Calculated properties

At the HSE06 hybrid DFT level, ordered Ba$_{0.5}$Ca$_{0.5}$Te (P6$_{3}$/mmc) shows a theoretical minimum vertical gap between the valence and conduction bands of 2.86 eV, a theoretical E$_{g}$ (with SOC) of 1.88 eV and a theoretical minimum direct band gap with spin-orbit coupling of 2.70 eV.

According to HSE06 hybrid DFT, CsLiCd$_{3}$O$_{4}$ (Cm) has a theoretical minimum vertical gap between the valence and conduction bands of 2.28 eV and a theoretical E$_{g}$ (with SOC) of 2.28 eV.

According to r2SCAN meta-GGA, Na$_{6}$H$_{5}$F (C2/m) has a theoretical minimum vertical gap between the valence and conduction bands of 5.01 eV.

At the HSE06 hybrid DFT level, Sr$_{4}$As$_{3}$ (Pbam) shows a theoretical minimum vertical gap between the valence and conduction bands of 1.37 eV and a theoretical E$_{g}$ (with SOC) of 1.18 eV.